sodium hexafluorohafnate(IV) (space group #162) was studied in r2SCAN, where its static dielectric constant ε_0 equals 5.6.
SrAuN (space group #216) was studied in r2SCAN, where its magnetization M equals 0.00 μB per atom.
sodium cerate (space group #12) was studied in r²SCAN+rVV10, where its theoretical density equals 4.62 g/cm^3, its signed distance to the hull of all other phases (positive above) equals -74 meV per atom and its energy of cohesion equals 5.23 eV per atom.
Within PBE0, CaLaO(BO3) (space group P-62c) is found to have a calculated band gap of 5.82 eV.
TiVH3 (space group Pmm2) was studied in r2SCAN, where its maximum local moment m_max equals 1.02 μ_B, its net magnetization equals 0.00 T, its abs(P(E_F)) equals 27 % and its energy of the lowest non-ferromagnetic order relative to the ferromagnetic state equals -133.6 meV per magnetic atom.
Within PBEsol, NaGaSe2 (space group #122) is found to have a formation energy of -0.83 eV per atom.
LiTaWO4 (space group #6) (temperature: 300) was studied in Boltzmann equation in PET-MAD, on a structure that the potential relaxed and DFT didn't, where its orientationally averaged κ_ph at T = 300 K from the BTE with MLIP force constants equals 22.90 W/m·K, its largest principal value of the lattice thermal conductivity tensor at 300 K (machine learning interatomic potential, phonon BTE) equals 34.27 W/m·K, its LTC in the most thermally resistive direction at 300 K from the phonon Boltzmann equation with MLIP force constants equals 2.33 W/m·K, its κ_L,max/κ_L,min at 300 K (MLIP, BTE) equals 14.72, its κ_L,avg (300 K, isotopically pure, BTE, MLIP) equals 23.10 W/m·K and its MLIP-BTE average phonon linewidth normalized by frequency at 300 K equals 2.9 %.
Within r2SCAN, rhodium diantimonide (space group #205) is found to have a theoretical density of 8.64 g/cm^3, a signed distance to the hull of all other phases (positive above) of 141 meV per atom, an energy of cohesion of 3.87 eV per atom and a Fermi-level density of states of 0.75 per eV per atom. In the lab, RhSb2 (P21/c) shows a density of 9 g/cm³ (X-ray).